Simulation summary

r²SCAN+U run on triclinic Mg2VWO6 (P1) finished: shear modulus = 96.2 GPa, Young modulus = 247 GPa, lateral contraction ratio ν = 0.28, density ρ = 5.99 g/cm3, hydrostatic bulk modulus = 189 GPa, universal anisotropy index A^U = 0.07
r2SCAN run on monoclinic KFeHfS3 (P21/m) finished: atomic volume = 22.2 Å³/atom
HSE06 run on trigonal ordered Mg0.5Cd2.5PCl3 (P-3m1) finished: computed Eg (direct) = 3.37 eV, bandgap calculated with spin–orbit coupling (SOC) = 3.25 eV
r2SCAN run on tetragonal VRh5Zn2 (I4/mmm) (remark: metallic, and in good metals electrons carry most of the heat) finished: K/μ = 2.04, longitudinal sound velocity = 5.92 km s⁻¹, vt = 3.23 km s⁻¹, average sound velocity = 3.60 km s⁻¹, Debye temperature θD = 451 K, theoretical minimum κL = 1.2 W/mK
r²SCAN+U run on tetragonal KBa2CeF8 (I-4m2) finished: E above hull = 15 meV atom⁻¹, density ρ = 4.57 g/cm3
r²SCAN+rVV10 shifted to the HSE06 gap run on orthorhombic CsAuThSe3 (Cmcm) finished: computed blueshift of the absorption onset from the bandgap = 0.23 eV, E_onset (direct absorption, α = 10/μm) = 3.16 eV, direct optical absorption coefficient α at λ = 589 nm = 0.00 per μm, ideal PCE at 0.5 μm absorber thickness (direct transitions only) = 9.6 %
r²SCAN+U run on monoclinic Na2CrCl6 (P21/c) finished: Js = 0.11 T
r2SCAN run on monoclinic Tl2CeCu2S4 (C2/m) finished: atomic volume = 22.9 Å³/atom
r2SCAN run on monoclinic ordered CaIrIn1.5Ga0.5 (Cm) finished: average Bader volume of Ca = 14.0 Å3, average Bader volume of Ir = 27.3 Å3, average Bader volume of In = 23.7 Å3, average Bader volume of Ga = 18.7 Å3
r2SCAN run on monoclinic Ba3Au2Sn2 (C2/m) finished: bulk modulus = 35 GPa
r²SCAN+rVV10 run on orthorhombic La4GeAsN (Cmcm) finished: Js = 0.069 T, spin polarization P at the Fermi energy = 27 %
r²SCAN+U shifted to the HSE06 gap run on monoclinic Be3Fe4Si3O12Se (P2) finished: n(0) = 1.77, electronic contribution to the dielectric constant = 3.14, n(589 nm) = 1.81, long-wavelength Δn = 0.016, birefringence (λ = 589 nm) = 0.019, Abbe value = 32
r2SCAN run on Ba5In2Sb (I4/mcm) finished: density of states at the Fermi energy = 0.54 per eV per atom
r²SCAN+U run on rhombohedral ScTaV2O6 (R3) finished: electron effective mass mn* (density of states) = 6.0 m_0, conduction-band effective DOS at 300 K = 3.7e+20 cm^-3, separation between the lowest conduction band and the next one of the same spin = 0.22 eV, energy of the opposite-spin conduction band minimum above the CBM = 0.15 eV, effective hole mass = 5.4 m_0, density-of-states mass md* for holes = 5.3 m_0
r²SCAN+rVV10 run on Rb2SnAs2S6 (P-3) finished: electron eff. mass (ab plane) = 0.33 m_0, electron effective mass me* along the c direction = 1.8 m_0
r2SCAN run on tetragonal Ba2Au7Sb (P-4m2) finished: Re(ε) at 633 nm = -5.9, imaginary dielectric function ε2(633 nm) = 18
r²SCAN shifted to the HSE06 gap run on rhombohedral Bi6AmO12 (R-3) finished: computed blueshift of the absorption onset from the bandgap = 0.20 eV, E_onset (direct absorption, α = 10/μm) = 1.23 eV, ideal PCE at 0.5 μm absorber thickness (direct transitions only) = 25.6 %
r2SCAN run on tetragonal Ti5Ir3 (P4/mmm) finished: unscreened plasma frequency = 3.01 eV, r.m.s. Fermi speed = 3.09 ×10⁵ m/s, figure of merit ρ0λ = 18.5 ×10⁻¹⁶ Ω m², minimum plasma energy ħω_p = 1.90 eV, largest principal value of ωp = 3.43 eV, ρλ product along the best axis = 14.6 ×10⁻¹⁶ Ω m²
r2SCAN run on monoclinic Ba2PtAu6Bi (C2/m) finished: Re(ε) at 633 nm = -5.3, imaginary dielectric function ε2(633 nm) = 17
r²SCAN+rVV10 run on orthorhombic AgPtSe4 (Imma) finished: silver 4d density of states at the Fermi energy per eV per silver atom = 0.19, platinum 5d density of states at the Fermi energy per eV per platinum atom = 0.066, selenium 4p density of states at the Fermi energy per eV per selenium atom = 0.39
r2SCAN run on orthorhombic Mg3Pt2Ag (Cmmm) finished: ΔHf = -0.68 eV per atom
r²SCAN + spin-orbit coupling run on monoclinic TlAg5F6 (C2/m) finished: VB spin splitting = 0.00 meV, valence-band spin-splitting constant = 0.00 eV Å, conduction-band spin splitting Δc = 0.00 meV, SOC-induced spin-splitting parameter α (conduction band) = 0.00 eV Å
r²SCAN+rVV10 run on Ba5GaBr5 (C2/m) finished: average partial charge on barium by Bader partitioning = 1.30 e, average partial charge on gallium by Bader partitioning = -2.19 e, average partial charge on bromine by Bader partitioning = -0.87 e
r2SCAN run on tetragonal Hf2Ni9Te (P4/mmm) finished: atomic volume = 12.7 Å³/atom